| compound | method | remark | result |
|---|---|---|---|
| Al(CH3)* dissociation into Al* and CH3* on Ru(10-11) | harmonic transition-state theory on rev-vdW-DF2 | this method missed its lab check on barriers | base-10 logarithm of the forward reaction rate constant in s⁻¹ at 200 °C 5.4; base-10 logarithm of the forward reaction rate constant in s⁻¹ at 300 °C 6.5; base-10 logarithm of the forward reaction rate constant in s⁻¹ at 400 °C 7.2; log10 kb (s⁻¹ per site, unit coverages) at 300 °C 5.8 |
| *BHCl2 → *BCl2 + *H over Mo(110) | harmonic transition-state theory on RPBE//rev-vdW-DF2 | - | base-10 logarithm of the forward reaction rate constant in s⁻¹ at 200 °C 9.1; base-10 logarithm of the forward reaction rate constant in s⁻¹ at 300 °C 9.9; base-10 logarithm of the forward reaction rate constant in s⁻¹ at 400 °C 10.5; log10 kb (s⁻¹ per site, unit coverages) at 300 °C 10.2; reactive sticking coefficient at 300 °C (log10) 0.0 |